Calculations on the random-alloy phase of CdSeTe (Te content 37.5%) (space group P63mc, #186) with DFT-HSE06 yield a calculated SOC-corrected band gap of 1.26 eV, a calculated bandgap bowing coefficient b of 0.64 eV and an Eg bowing b including spin-orbit effects of 0.72 eV.
Calculations on the (112) face of Al1 Cu3 (space group I4/mmm, #139) (outermost layer Al1 Cu3, subsurface Al1 Cu3) with DFT-r2SCAN yield an electron work function of 4.88 eV.
With r²SCAN with HSE06 band edges, we obtain for N on O's site in CaBi6V4O20 (space group P-1) (site 2i at 0.06 0.81 0.42) a trap level Et − Ev (+3/+2) of 0.73 eV and a trap depth Ec − Et (+3/+2) of 3.25 eV.
Calculations on Al on Zn's site in brannerite-type ZnV2O6 (space group C2/m) (in the growth that favours it most) with r²SCAN with HSE06 band edges (remark: further charges may be stable) yield an E_form (EF at midgap) of -0.17 eV.